Formula; System; Functional; Remark; Single stable charge state over the full range of E_F in the Si gap [e]
N dangling bond (backed by two Si) with S in place of the N near the interface of nitrided SiO2 on Si(110); 0.2 Å from interface 2 on the Si side; HISS; "one site in one model; shallow levels aren't counted"; 0.00
O vacancy with added H and F near the interface of Si4O5N2 on Si(001); 0.3 Å into the a-Si4O5N2 from interface 1; HISS; "one site in one model; shallow levels aren't counted; its depth differs with its charge"; 0.00